DFT results

[DFT-r2SCAN] Ca3UZr2N6 [C2/m]: sizes of spin moments (with spin-orbit coupling, U) = 0.78 μB, net spin moment (with spin-orbit coupling) = 0.97 μB per formula unit
[r²SCAN+rVV10] K2UTiTe4 [P2/m]: sizes of spin moments (with spin-orbit coupling, U) = 2.35 μB, sizes of spin moments (with spin-orbit coupling, Ti) = 1.34 μB, net spin moment (with spin-orbit coupling) = 3.91 μB per formula unit